DFT results

| crystal | space group | system | theory | theoretical max. energy gap near EF [eV] | theoretical highest occupied to lowest unoccupied eigenvalue gap [eV] |
|---|---|---|---|---|---|
| CdZn7S6Te2 | P3m1 | - | DFT-r2SCAN | 0.621 | 0.621 |
| Zn3SSe2 | Cm | - | DFT-PBEsol | 1.420 | 1.420 |
| Sc₄Al₃N₇ | C2/m | - | HISS | 2.348 | 2.348 |
| Al₂MoO₆ | P4₂/mnm | vanadium on the Mo site, substitution level 1/4 | DFT-r2SCAN | 1.129 | 0.000 |